DFT results

compound & system & theory & remark & unrelaxed removal energy of neutral Br (all atoms fixed) [eV] \\
\hline
Si(100)-(2×1), with one H on each dimer atom, then modified (H replaced by Br: 0.8 per nm²) & recoil ejection of Br from the surface, kick along the outward normal to the Br atom, which has 1 Br-Si bond to the surface and is outermost, 1.18 nm² cell at 0 K & DFT (r2SCAN) & this method missed its lab check on differences between elements' cohesive energies & 3.67 \\